DFT (LDA) predicts that the (001) face of Sr₂AgO₄ [No. 139] (18.7 Å film) has a work function of 4.47 eV.
DFT-PBEsol gives the (100) face of ZrMoTe₈ [No. 89] (12.9 Å film) a work function of 4.79 eV.
DFT-PBE predicts that the (001) surface of NbPdSi [Pnma] (3.7 Å film) has a work function of 4.20 eV.
DFT-PBE gives the (112̄0) face of ordered Ta₀.₅Nb₀.₅N [No. 187] (4.4 Å film) a work function of 4.01 eV.
Experiment gives Ti2O3 (R-3c) a work function of 3.9 eV (single crystal, (10-12) face, UHV cleaved). DFT-PBEsol predicts that the (0001) face of corundum-type Ti₂O₃ [No. 167] (9.3 Å film) has a work function of 3.20 eV.
DFT-PBEsol predicts that the (101) face of Ni₂TlSe₂ [No. 139] (7.3 Å film) has a work function of 4.76 eV.
DFT-PBE predicts that the (10-10) surface of MnNbC2 [P63/mmc] (9.8 Å film) (remark: doubtful) has a work function of 4.41 eV.
revPBE predicts that Cu substituting for Ge in a sheet of GeSe (1 in 16) has a work function of 4.55 eV.
WC predicts that the (112̄0) face of ScAuGe [No. 186] (6.5 Å film) has a work function of 4.26 eV.
vdW-DF predicts that the (100) surface of CaPd2As2 [I4/mmm] (4.3 Å film) has a work function of 4.04 eV.
DFT-PBE gives the (010) face of TaWGeSi₃ [No. 38] (6.9 Å film) a work function of 4.43 eV.
rev-vdW-DF2 gives a 2D sheet of NbWS₄ [No. 51] (1 layer) a work function of 6.12 eV.